DFT results

1. Hf4PbGe (I422): MACE-MPA-0 (machine-learned potential) second-order elastic constant C44 65.08 GPa, ν_VRH 0.292, longitudinal wave velocity of the polycrystalline aggregate 3.886 km s⁻¹, shear sound speed (polycrystalline) 2.108 km s⁻¹, θD^el 253.0 K